Calculated properties

stishovite (SiO₂), (110)-oriented surface, 9.0 Å thick by non-SCC DFTB (tight binding) -> surface energy 0.68 J/m²; vs experimental value: SiO2 (amorphous): mean surface energy 0.26 J/m² (296 K, total surface energy, anhydrous, heat of solution)
W₃MoS₈ (Imm2), neutral tungsten vacancy defect (site 1 of 2), 24-atom supercell by DFT (LDA) (remark: doubtful: the moment doesn't fit the electron count, so bands are partly filled on this k-mesh) -> total magnetic moment per cell 0.860 Bohr magnetons, maximum local spin moment 0.173 Bohr magnetons